First-principles data

Task: estimate the WC result for MnV2 (space group I41/amd).
Answer: net magnetic moment μ 0.52 μB per atom